Computed values

r²SCAN predicts that Na2Si2O5 in P4/mmm has a calculated Eg^dir of 3.236 eV.